DFT results

| Crystal | Symmetry | Theory | Remark | Result |
|---|---|---|---|---|
| Bi2Cs2LaLi | P-4m2, tetragonal | HSE06 | - | theoretical band gap Eg 1.6 eV |
| MoO6Sr2V | I4/m, tetragonal | r2SCAN+U | - | maximum local magnetic moment 0.97 μ_B; Js 0.00 T; energy change from FM to the most stable non-FM ordering -61 meV per magnetic atom |
| Th2NF5 | I41/amd | r2SCAN+rVV10 | - | crystallographic density Dx 8.35 g/cm³; E_coh 6.65 eV atom⁻¹ |
| K2SrI4 | I-42d | r2SCAN+rVV10 | - | crystallographic density Dx 4.07 g/cm³; ΔE vs. competing phases 15 meV per atom; E_coh 3.17 eV atom⁻¹ |
| LiLuO2 | P2/m, monoclinic | PBE0 | - | average volume per atom 13 Å3/atom |
| orthorhombic perovskite samarium orthoferrite | - | a study of an altermagnet's splitting in HSE06 (with r2SCAN's k-mesh correction) | from a coarse k-mesh | mean AM spin splitting at the HSE06 level 0.020 eV |
| SbTeCl | P63mc | r2SCAN+rVV10 | - | theoretical offset of the lowest direct gap above the band gap Eg in a free-standing single layer 0.41 eV; isolated-layer ionization energy IE (work function if metallic) 6.30 eV; vacuum level offset ΔE_vac between the two sides of an isolated layer 1.24 eV; theoretical band gap increase from bulk to freestanding monolayer 0.71 eV; total magnetic moment per area of an isolated single layer 0 μB per nm² |
| BrGaMgSe2 | P-3m1, trigonal | r2SCAN+rVV10 | - | theoretical band gap Eg 1.2 eV |